Computed values

hydroxylated monoclinic HfO2(-111), with 2.3 terminal OH and 2.3 bridging OH per nm², reaction O-H* + HfCp(NMe2)3 → O-Hf(C5H5)(NMe2)2* + HNMe2 (HfCp(NMe2)3 = (cyclopentadienyl)tris(dimethylamido)hafnium), 1.31 nm² cell, gas at 10 Pa by transition-state theory on rev-vdW-DF2//r²SCAN+rVV10 (remark: this method missed its lab check on sticking probabilities; a lower path may exist) → log10 of the site-normalised net rate (s⁻¹) at 150 °C, parallel reactions not considered 4.1, log10 of the site-normalised net rate (s⁻¹) at 250 °C, parallel reactions not considered 3.9, log10 of the site-normalised net rate (s⁻¹) at 350 °C, parallel reactions not considered 3.0, log10 of the site-normalised net rate (s⁻¹) at 450 °C, parallel reactions not considered 2.1
bare Cu(111), triisobutylaluminium adsorbed on a full inhibitor layer of aniline (bound by aniline → C6H6N* + ½ H2; 5.4 per nm²), less one molecule per cell,, 1.48 nm² cell, gas at 10 Pa by transition-state theory on r²SCAN+rVV10 (remark: not checked against measurements; with estimated vibrations) → lg θeq for molecular adsorption at 250 °C, with no reactions considered -9.9
bare TiN(100), reaction C3H7O* + H2 → iPrOH + H* at a full inhibitor layer of isopropanol (bound by iPrOH → C3H7O* + ½ H2; 5.0 per nm²), 1.78 nm² cell, gas at 10 Pa by transition-state theory on r²SCAN+rVV10 (remark: this method missed its lab check on layers' densities and losses; the reference surface relaxed to a lower form) → Arrhenius activation energy of the gaseous product's desorption step, 250 °C 1.02 eV, log10(ν_des / s⁻¹) of the gaseous product at 250 °C 18.6, decadic logarithm of the rate constant for release of the gaseous product from the surface in s⁻¹ at 250 °C 8.7, log10 of the reactive sticking probability at 250 °C -14.3
a-Al₂O₃ (7.2 OH/nm²) bearing O-Ru(C₆H₆)(chd·H)* formed by O-H* + Ru(C₆H₆)(chd) → O-Ru(C₆H₆)(chd·H)*, reaction Ru(C6H6)(chd·H)* + H2 → RuH(C6H6)* + chd·H2, 1.11 nm² cell by r²SCAN+rVV10 (remark: one patch of a glass that a learned potential made; the slab has a lower form) → r(Ru–H) for the bond formed, product structure 1.55 Å
bare W(110), reaction HfCpCl3 → C5H4Cl3Hf* + H* (by C-H scission; HfCpCl3 = trichloro(cyclopentadienyl)hafnium) at a full inhibitor layer of aniline (bound by aniline → C6H6N* + ½ H2; 2.7 per nm²), 1.48 nm² cell by optB88-vdW//r²SCAN+rVV10 (remark: not checked against measurements) → transition-state energy relative to the separated reactants 0.63 eV, barrier height measured from the adsorbed state 1.49 eV, inhibitor-induced shift in transition-state energy (inhibited minus uninhibited surface, each at its best site) 2.83 eV, energy change of reaction from isolated reactants to adsorbed products 0.04 eV
silicon (100)-(2×1) surface in which every dimer carries one OH group and one hydrogen atom (OH always on the same side of the row), tricarbonyl(2,3-dimethylbutadiene)ruthenium adsorbed, 1.18 nm² cell by transition-state theory on HSE06-D3(BJ)//r²SCAN+rVV10 (remark: not checked against measurements) → Arrhenius parameter Ea of molecular desorption at 250 °C 0.62 eV, log10 of the rate constant for non-dissociative desorption in s⁻¹ at 150 °C 10.7, log10 of the rate constant for non-dissociative desorption in s⁻¹ at 250 °C 12.1, log10 of the rate constant for non-dissociative desorption in s⁻¹ at 350 °C 13.1
bare Ru(0001), reaction Ru(EtCp)2 → C14H17Ru* + H* (by C-H scission; Ru(EtCp)2 = bis(ethylcyclopentadienyl)ruthenium) at a full inhibitor layer of (diethylamino)trimethylsilane (bound by SiMe3(NEt2) → SiC7H18N* + ½ H2; 1.9 per nm²), 1.57 nm² cell by r²SCAN+rVV10 (remark: the inhibitors move aside, over an unknown barrier) → reacting C-H distance at the transition state 1.59 Å, reacting H-Ru distance at the transition state 1.67 Å, reacting C-Ru distance at the transition state 2.33 Å
amorphous SiO₂ surface bearing 4.1 OH groups per nm², reaction [C8H18O3P]* + Mo(CO)6 → [C8H18O3P]Mo(CO)5* + CO at a full inhibitor layer of octylphosphonic acid (bound by OctPO3H2 + OH* → PC8H18O3* + H2O; 4.1 per nm²), 1.45 nm² cell by rev-vdW-DF2//r²SCAN+rVV10 (remark: not checked against measurements; one patch of a glass that a learned potential made; the slab has a lower form) → energy change of reaction from isolated reactants to adsorbed products 2.93 eV, overall reaction energy, separated reactants to separated products 2.57 eV
a-MoO₃ surface (4.1 OH nm⁻²) representing the native oxide of molybdenum, reaction Ru(tmm)(CO)3 → Ru(tmm)(CO)2* + CO (Ru(tmm)(CO)3 = tricarbonyl(trimethylenemethane)ruthenium) at a full inhibitor layer of 3-hexyne (bound by hexyne + H* → C6H11*; 2.7 per nm²), 1.46 nm² cell, gas at 10 Pa by transition-state theory on HSE06-D3(BJ)//r²SCAN+rVV10 (remark: not checked against measurements; an unconfirmed saddle; one patch of a glass that a learned potential made; with estimated vibrations) → log10(k_−1/s⁻¹) for the reverse step at 250 °C 9.4
hydroxylated monoclinic ZrO2(-111), with 4.5 bridging OH per nm², carrying the product of Mo(PhEt)2 → Mo(PhEt)* + PhEt, reaction Mo(PhEt)* + H2 → MoH(PhEt·H)*, 1.33 nm² cell by r²SCAN+rVV10 (remark: not checked against measurements; the path runs on past a lower product; the precursor's own reaction is doubtful) → energy change of reaction from isolated reactants to adsorbed products -0.41 eV
clean (110) facet of Mo, reaction [C8H18O3P]* + Mo(CO)6 → [C8H18O3P]Mo(CO)5* + CO at a full inhibitor layer of octylphosphonic acid (bound by OctPO3H2 → PC8H18O3* + ½ H2; 5.9 per nm²), less one molecule per cell,, 1.54 nm² cell, gas at 10 Pa by transition-state theory on rev-vdW-DF2//r²SCAN+rVV10 (remark: not checked against measurements; from a constrained structure, not a true saddle; the final products' energy is unknown; the reference layer relaxed to a lower form; with estimated vibrations) → log10 of the site-normalised net rate (s⁻¹) at 150 °C, parallel reactions not considered -70.5, log10 of the site-normalised net rate (s⁻¹) at 250 °C, parallel reactions not considered -57.7, log10 of the site-normalised net rate (s⁻¹) at 350 °C, parallel reactions not considered -49.0
distorted bare cubic TaN(100) surface, reaction Ru(EtCp)(NC4H4) → Ru(EtCp)* + NC4H4* (Ru(EtCp)(NC4H4) = (ethylcyclopentadienyl)(pyrrolyl)ruthenium), 1.54 nm² cell, gas at 10 Pa by transition-state theory on rev-vdW-DF2//r²SCAN+rVV10 (remark: this method missed its lab check on sticking probabilities; a higher saddle may lie on the way; a structure isn't fully relaxed; its electronic state is in doubt; the adsorbed molecule has a nearly broken bond; the ideal slab's distortion is peculiar to this cell; the product can fall back, so it assumes a further step that takes 1 s) → log10 of the site-normalised net rate (s⁻¹) at 150 °C, parallel reactions not considered 3.5, log10 of the site-normalised net rate (s⁻¹) at 250 °C, parallel reactions not considered 2.9, log10 of the site-normalised net rate (s⁻¹) at 350 °C, parallel reactions not considered 2.4, log10 of the site-normalised net rate (s⁻¹) at 450 °C, parallel reactions not considered 2.1
amorphous Si3N4 with 4.3 NH2 and 4.3 NH per nm², reaction N-[C6H12BO2]* + HfCl4 → N-HfCl3* + [C6H12BO2]Cl at a full inhibitor layer of pinacolborane (bound by HBpin + H* → BC6H12O2* + H2; 1.7 per nm²), 1.16 nm² cell by r²SCAN+rVV10 (remark: an unconfirmed saddle; one patch of a glass that a learned potential made; the slab has a lower form) → reacting B-Cl distance at the transition state 1.85 Å, reacting Hf-N distance at the transition state 2.13 Å, reacting B-N distance at the transition state 2.28 Å, reacting Hf-Cl distance at the transition state 3.78 Å
bare TiSi₂(001) in the C54 phase, H2 adsorbed on a full inhibitor layer of pyridine (bound by pyridine → C5H4N* + H*; 3.8 per nm²), 1.57 nm² cell by r²SCAN+rVV10 (remark: this method missed its lab check on layers' densities and losses; the slab has a lower form) → molecular adsorption energy, E(surface + molecule) − E(surface) − E(molecule) -0.14 eV